* wurtzite GaN (P63mc), Rh on Ga's site, charge -1, spin 3/2, about C3v symmetry, nucleus: N with 4 Ga at 1.95 to 1.96 Å, 3.24 Å from the atom with the most spin: PBEsol on HSE06 geometries ¹⁴N isotropic hyperfine coupling constant 2.68 MHz, ¹⁴N anisotropic hyperfine constant b (A∥ = a + 2b) 0.19 MHz, e²Qq/h (¹⁴N) 0.00 MHz, net unpaired spin inside the atomic Voronoi polyhedron 0.018 electrons
* zinc blende BN, missing N atom next to a substitutional Mg impurity at the B site (VN–MgB), charge -1, spin 1/2, about Cs symmetry, nucleus: N with 4 B at 1.54 to 1.58 Å, 1.54 Å from the atom with the most spin, mean of 2 alike: PBEsol on HSE06 geometries ¹⁴N isotropic hyperfine coupling constant 5.08 MHz, ¹⁴N anisotropic hyperfine constant b (A∥ = a + 2b) 1.74 MHz, e²Qq/h (¹⁴N) 0.17 MHz, net unpaired spin inside the atomic Voronoi polyhedron 0.031 electrons
* w-AlN, substitutional Ge impurity at the Al site next to a substitutional B impurity at the Al site (GeAl–BAl), charge 0, spin 1/2, about C1 symmetry, nucleus: N with 3 Al at 1.88 to 1.90 Å and 1 Ge at 1.95 Å, 1.95 Å from the atom with the most spin: PBEsol on HSE06 geometries (remark: this charge is never the stable one) ¹⁴N isotropic hyperfine coupling constant 32.2 MHz, ¹⁴N anisotropic hyperfine constant b (A∥ = a + 2b) 2.72 MHz, e²Qq/h (¹⁴N) 1.57 MHz, net unpaired spin inside the atomic Voronoi polyhedron 0.065 electrons
* β-N4Si3, substitutional Hg impurity at the Si site (HgSi), charge +1, spin 3/2, about C1 symmetry, nucleus: N with 2 Si at 1.74 Å and 1 Hg at 2.13 Å, with the most spin: r2SCAN on HSE06 geometries (remark: the ground state is unsure; in a test radical the isotropic part was over 25% off the all-electron value) ¹⁴N isotropic hyperfine coupling constant 18.6 MHz, ¹⁴N anisotropic hyperfine constant b (A∥ = a + 2b) 10.4 MHz